Simulation summary

Formula & Symmetry & Case & Functional & Result \\
\hline
MgZnTi$_2$O$_6$ & R3 & - & DFT (PBE) & calculated band gap 3.24 eV \\
chromium vanadate-III & - & (110) facet, 13.8 Å film & DFT (PBEsol) & ionization potential 4.87 eV \\
Ga$_4$PN$_2$As & Pmm2 & - & MACE-MPA-0 (machine-learned potential) & energy of mixing from Ga4P3As and Ga4N3As in the Pmm2 structure 109.2 meV/atom \\
TiMoN2 & P-6m2 & O substituting for N, 1 in 18 & DFT (PBEsol) & density of states within about 0.4 eV of the Fermi level 0.527 states/eV per atom \\